Simulation summary

Task: estimate the r2SCAN+U result for rhombohedral EuNpO4 in #166.
Answer: L* 54, CIELAB red-green coordinate a* 5, b* value 2 and chroma C* 5